BaAg₅(0001) slab (P6/mmm) by PBE -> E_surf 0.7 J m⁻²
AcGaGe (P-3m1) by r2SCAN -> net magnetic moment μ 0.0 μB per atom
B-tantalum pentoxide by DD-r2SCANH with spin-orbit coupling -> smallest vertical gap relative to the band gap Eg, both from DD-r2SCANH 0.22 eV
SrAl₂GeO₆ (P-1) by PBEsol -> ρ_calc 4.47 g/cc
ZrN (B₁) for N richness = 0.8 by VASP (PBEsol) -> share of {100} facets 64.9 %, Φ_avg 4.16 eV, average of the surface stress 0.496 N/m
ScAlCO (P3m1) by r2SCAN+rVV10 -> ΔHf -2.0 eV per atom
IrPtBe₂ (Fm-3m) by PBE -> net magnetic moment μ 0.0 μB per atom
BaCuB₂O₅ (C2), neutral Va_O defect by r2SCAN -> change in total supercell magnetisation on introducing a vacancy -2 μ_B
HfSeS (F-43m) by r2SCAN+rVV10 -> net magnetic moment μ 0.0 μB per atom
Ir₃Zn (Imm2) by r2SCAN -> average volume per atom 14 Å3/atom
GaSe grown in a hydrogen ambient (10^−2 bar, 900 °C, anion share 1) with Cd at a doping level of 10^18.1 cm⁻³ and given a post-growth anneal at 575 °C by HSE06 defect energies in mass-action equilibrium -> log10 of the hole concentration in cm⁻³ 16.45
Pd₂B (Pnnm) by PBE -> ρ_calc 9.59 g/cc, formation energy with respect to competing phases -32 meV per atom, cohesive energy (E_coh) 4.83 eV per atom, D(EF) 0.29 per eV per atom; vs experiment: density = 9.93 g/cm³ (anti-CaCl2 type, calculated from lattice constants, X-ray)